{"compound": "YCo2Zn", "space_group": "R3m", "method": "HISS", "remark": "doubtful: it relaxed to a cell whose proportions differ from the given one's by over 8%", "V/N [Å3/atom]": 18.3}
{"compound": "ScAu2Sb", "space_group": "P4/mmm", "method": "PBEsol", "V/N [Å3/atom]": 19.2}
{"compound": "Ba2Mg3Zn", "space_group": "R-3m", "method": "SevenNet-0 (machine-learned potential)", "V/N [Å3/atom]": 31.9}
{"compound": "CuHg2AlS4", "space_group": "I-42m", "method": "SOGGA11-X", "V/N [Å3/atom]": 22.7}
{"compound": "Cu2SbPS8", "space_group": "C2", "method": "r²SCAN+D3(BJ)", "V/N [Å3/atom]": 24.6}
{"compound": "Ag2Cu2TiTe4", "space_group": "I-42m", "method": "HSE06", "V/N [Å3/atom]": 27.1}
{"compound": "LaAg2Al2", "space_group": "I4/mmm", "method": "PBEsol+SOC", "V/N [Å3/atom]": 20.9}
{"compound": "W2GaC", "space_group": "R3m", "method": "PET-OMAD-S (machine-learned potential)", "V/N [Å3/atom]": 12.9}